Calculated properties

| Formula | System | Functional | Largest Br-B-N angle [degrees] |
|---|---|---|---|
| gaseous BBr3(py)⁻ | doublet, anion of: tribromo(pyridine)boron | ωB97X-D3(BJ) | 113 |